Calculated properties

With GLLB-SC, we obtain for SeS [P1, No. 1] (+1% biaxial strain in the (001) plane) (remark: doubtful) a hole mass (harmonic mean over directions) of 0.920 m_e.

With TASK, we obtain for C12H12S4 [P21/c] (at 6 GPa) a hole mass (harmonic mean over directions) of 0.569 m_e.

With TASK, we obtain for YGa3Al2N6 [C222] (remark: doubtful) a hole mass (harmonic mean over directions) of 2.030 m_e.

Calculations on B8 BaO (at 16 GPa) with HSE06 (remark: doubtful: two programs disagree under PBEsol) yield a hole mass (harmonic mean over directions) of 0.947 m_e.

With mBJ, we obtain for SiO$_2$ [Ama2, No. 40] (remark: doubtful) a hole mass (harmonic mean over directions) of 4.410 m_e.

With rSCAN, we obtain for MgS2 [Pa-3] a hole mass (harmonic mean over directions) of 0.996 m_e.

With r2SCAN+D4, we obtain for La$_3$Au$_3$Sb$_4$ [I$\bar{4}$3d, No. 220] a hole mass (harmonic mean over directions) of 0.591 m_e.

Calculations on CaIn$_2$GeCl$_6$ [R3, No. 146] with LDA yield a hole mass (harmonic mean over directions) of 1.780 m_e.

Calculations on C$_6$Al$_2$Cl$_{10}$N$_2$S$_4$ [P$\bar{1}$, No. 2] (at 3 GPa) with rVV10 (remark: doubtful) yield a hole mass (harmonic mean over directions) of 4.019 m_e.

Calculations on stannite Cu$_2$CdSiTe$_4$ (+1.2% biaxial strain in the (110) plane) with r2SCAN yield a hole mass (harmonic mean over directions) of 0.209 m_e, an energy relative to the unstrained cell of 2.349 meV/atom and a mean in-plane stress, positive in tension of 1.163 GPa.

Calculations on Ge$_2$N$_2$O [Cmc2$_1$, No. 36] with r2SCAN yield a hole mass (harmonic mean over directions) of 1.397 m_e.

With PBEsol, we obtain for ordered Hf$_{0.5}$Ti$_{0.5}$O$_2$ [P4/nmm, No. 129] (on the lattice of HfZrO4) (remark: doubtful) a hole mass (harmonic mean over directions) of 0.657 m_e.

With r2SCAN, we obtain for ordered In$_{0.2}$Al$_{0.8}$As$_{0.2}$Sb$_{0.8}$ [Imm2, No. 44] (on the lattice of GaAl4AsSb4) a hole mass (harmonic mean over directions) of 0.216 m_e.

Calculations on zinc-blende InP [F$\bar{4}$3m, No. 216] (+4.5% shear strain between [001] and [110]) with r2SCAN yield a hole mass (harmonic mean over directions) of 0.173 m_e, an energy relative to the unstrained cell of 7.548 meV/atom and a shear stress of 2.085 GPa. Measurements on unstrained InP (F-43m) find a hole mass of 0.56 m_e (300 K).

Calculations on NO$_2$ [P$\bar{1}$, No. 2] (at 4.5 GPa) with LDA (remark: doubtful) yield a hole mass (harmonic mean over directions) of 1.124 m_e.

Calculations on Mg2Al2MnS6 [C2/m] with PBEsol+SOC (remark: doubtful) yield a hole mass (harmonic mean over directions) of 1.352 m_e.

With r2SCAN+rVV10, we obtain for ordered In$_{0.2}$Ga$_{0.2}$Al$_{0.6}$Sb [Cm, No. 8] (+1.6% biaxial strain in the (001) plane, other dimensions held) a hole mass (harmonic mean over directions) of 0.134 m_e.

With r2SCAN, we obtain for BaSe$_2$Mo$_2$O$_{11}$ [Cmc2$_1$, No. 36] (+1.5% biaxial strain in the (010) plane) (remark: doubtful) a hole mass (harmonic mean over directions) of 3.876 m_e.

With PBEsol, we obtain for ordered In$_{0.5}$Sc$_{0.5}$N [P$\bar{3}$m1, No. 164] (remark: doubtful) a hole mass (harmonic mean over directions) of 0.251 m_e.

With PBEsol, we obtain for Lu$_2$ScAlO$_6$ [C2/m, No. 12] a hole mass (harmonic mean over directions) of 1.200 m_e, a shear modulus (Hill average) of 72.20 GPa, a Young's modulus (Hill average) of 191.4 GPa, a Poisson's ratio (Hill average) of 0.326 and a longitudinal speed of sound in a polycrystal of 5.972 km/s.

Calculations on La$_2$PbHfO$_6$ [R3, No. 146] with r2SCAN (remark: doubtful) yield a hole mass (harmonic mean over directions) of 2.619 m_e.

With LDA, we obtain for Cd3ZnSe2Te2 [R3m] (remark: doubtful: the gap is so narrow that the bands may be inverted) a hole mass (harmonic mean over directions) of 0.131 m_e.

With PBEsol, we obtain for monoclinic PdCaSe2O6 [C2/c] a hole mass (harmonic mean over directions) of 1.612 m_e.

Calculations on ThSnTe$_3$ [P2$_1$/m, No. 11] with r2SCAN yield a hole mass (harmonic mean over directions) of 0.640 m_e, a shear modulus (Hill average) of 22.49 GPa, a Young's modulus (Hill average) of 54.88 GPa, a Poisson's ratio (Hill average) of 0.220 and a longitudinal speed of sound in a polycrystal of 2.990 km/s.

Calculations on foordite SnNb$_2$O$_6$ (-2.4% uniaxial strain along [100]) with r2SCAN yield a hole mass (harmonic mean over directions) of 0.894 m_e, an energy relative to the unstrained cell of 3.697 meV/atom and a uniaxial stress, positive in tension of -3.501 GPa.

With TM, we obtain for ordered Cd$_{0.5}$Mg$_{0.5}$Se [Cmc2$_1$, No. 36] a hole mass (harmonic mean over directions) of 0.469 m_e.

Calculations on Ca3Mg2Li2P4 [P-3m1] with PBEsol yield a hole mass (harmonic mean over directions) of 0.296 m_e, a shear modulus (Hill average) of 43.72 GPa, a Young's modulus (Hill average) of 104.2 GPa, an elastic constant C11 of 124.3 GPa and an elastic constant C12 of 34.02 GPa.

Calculations on CaPS3 [R-3] with PBEsol+D3(BJ) (remark: doubtful) yield a hole mass (harmonic mean over directions) of 1.528 m_e.

Calculations on C$_2$Cl$_3$N [Cmc2$_1$, No. 36] (at 3 GPa) with mBEEF yield a hole mass (harmonic mean over directions) of 1.960 m_e.

With r2SCAN, we obtain for Pb$_7$Se$_3$Te$_4$ [R$\bar{3}$m, No. 166] (+1.6% uniaxial strain along [0001], other dimensions held) a hole mass (harmonic mean over directions) of 0.142 m_e, an energy relative to the unstrained cell of 1.649 meV/atom and a uniaxial stress, positive in tension of 1.048 GPa.

Calculations on CH$_7$N$_7$O$_4$ [Pc, No. 7] with r2SCAN (remark: doubtful) yield a hole mass (harmonic mean over directions) of 4.963 m_e.

Calculations on CO$_2$-III [Cmce, No. 64] (at 0.5 GPa) with rVV10 yield a hole mass (harmonic mean over directions) of 2.625 m_e.